{"compound": "AlN", "system": "atomically thin sheet, -0.8% biaxial strain in its plane", "method": "PET-OMat-S (machine-learned potential)", "lowest optical phonon at the zone centre (negative if imaginary) [cm⁻¹]": 369.4}
{"compound": "Mn2K2RbF7", "space_group": "I4/mmm, #139", "system": "+1.5% biaxial strain in the (001) plane", "method": "PBE0", "remark": "not the ground state", "net moment [μB/atom]": 0.83}